DFT results

Pt5Al3 (Pbam), r2SCAN structure, axes c < a < b by LAK => ρ₀λ product along a (constant mean free path approximation) 26.4 ×10⁻¹⁶ Ω m², (ρ₀λ)_b, constant mean free path 14.5 ×10⁻¹⁶ Ω m², (ρ₀λ)_c, constant mean free path 22.3 ×10⁻¹⁶ Ω m², resistivity-mean free path product ρλ in the constant-λ approximation (from the orientationally averaged conductivity) 19.8 ×10⁻¹⁶ Ω m²
PtTl2 (I4/mcm), r2SCAN structure by r2SCAN => ρ₀λ product along a (constant mean free path approximation) 14.5 ×10⁻¹⁶ Ω m², (ρ₀λ)_c, constant mean free path 21.4 ×10⁻¹⁶ Ω m², resistivity-mean free path product ρλ in the constant-λ approximation (from the orientationally averaged conductivity) 16.3 ×10⁻¹⁶ Ω m²
Rh2Ge (Pnma), r2SCAN structure, axes b < a < c by LAK => ρ₀λ product along a (constant mean free path approximation) 16.7 ×10⁻¹⁶ Ω m², (ρ₀λ)_b, constant mean free path 15.8 ×10⁻¹⁶ Ω m², (ρ₀λ)_c, constant mean free path 12.7 ×10⁻¹⁶ Ω m², resistivity-mean free path product ρλ in the constant-λ approximation (from the orientationally averaged conductivity) 14.9 ×10⁻¹⁶ Ω m²
Mo2NiB2 (Immm), r2SCAN structure, axes a < b < c by r2SCAN => ρ₀λ product along a (constant mean free path approximation) 18.0 ×10⁻¹⁶ Ω m², (ρ₀λ)_b, constant mean free path 15.6 ×10⁻¹⁶ Ω m², (ρ₀λ)_c, constant mean free path 17.8 ×10⁻¹⁶ Ω m², resistivity-mean free path product ρλ in the constant-λ approximation (from the orientationally averaged conductivity) 17.0 ×10⁻¹⁶ Ω m²
Ca3Ir4Si4 (I-43m), r2SCAN structure by LAK => resistivity–mean free path product, constant-λ approximation 33.2 ×10⁻¹⁶ Ω m²
Pd2CaP2 (#139) by HSE06 (remark: not checked against measurements) => ρ₀λ product along a (constant mean free path approximation) 16.3 ×10⁻¹⁶ Ω m², (ρ₀λ)_c, constant mean free path 9.85 ×10⁻¹⁶ Ω m², orientation-averaged ρ₀λ figure of merit in the constant-mean-free-path approximation 13.4 ×10⁻¹⁶ Ω m²
Ti2TlC (P63/mmc), r2SCAN structure by r2SCAN => ρ₀λ product along a (constant mean free path approximation) 15.2 ×10⁻¹⁶ Ω m², (ρ₀λ)_c, constant mean free path 71.5 ×10⁻¹⁶ Ω m², resistivity-mean free path product ρλ in the constant-λ approximation (from the orientationally averaged conductivity) 20.6 ×10⁻¹⁶ Ω m²
ZrSn2 (Fddd), r2SCAN structure, axes a < b < c by PBEsol => ρ₀λ product along a (constant mean free path approximation) 15.8 ×10⁻¹⁶ Ω m², (ρ₀λ)_b, constant mean free path 18.4 ×10⁻¹⁶ Ω m², (ρ₀λ)_c, constant mean free path 19.3 ×10⁻¹⁶ Ω m², resistivity-mean free path product ρλ in the constant-λ approximation (from the orientationally averaged conductivity) 17.7 ×10⁻¹⁶ Ω m²
Ca2Os3B5 (C2), r2SCAN structure, axes b < c < a by HSE06 => resistivity-mean free path product ρλ in the constant-λ approximation (from the orientationally averaged conductivity) 26.2 ×10⁻¹⁶ Ω m²
YB12 (yttrium dodecaboride) (#225), r2SCAN structure by LAK => resistivity–mean free path product, constant-λ approximation 18.7 ×10⁻¹⁶ Ω m²
tetragonal hafnium(II) hydride, r2SCAN structure by r2SCAN + SOC => ρ₀λ product along a (constant mean free path approximation) 23.2 ×10⁻¹⁶ Ω m², (ρ₀λ)_c, constant mean free path 21.4 ×10⁻¹⁶ Ω m², resistivity-mean free path product ρλ in the constant-λ approximation (from the orientationally averaged conductivity) 22.6 ×10⁻¹⁶ Ω m²
rutile iridium(IV) oxide by HSE06 (remark: not checked against measurements; this method has a lower state, which isn't used) => ρ₀λ product along a (constant mean free path approximation) 10.5 ×10⁻¹⁶ Ω m², (ρ₀λ)_c, constant mean free path 17.7 ×10⁻¹⁶ Ω m², orientation-averaged ρ₀λ figure of merit in the constant-mean-free-path approximation 12.1 ×10⁻¹⁶ Ω m²